Q: What does DFT-HSE06 give for V3W5 in P4/mmm (remark: without LO-TO splitting)?
A: The top zone-centre optical mode is 336 cm-1.

Q: What does DFT-r2SCAN give for hexagonal Ni2Ge in P63/mmc, hexagonal (+0.5% (11-20) biaxial strain) (remark: without LO-TO splitting)?
A: The top zone-centre optical mode is 298 cm-1.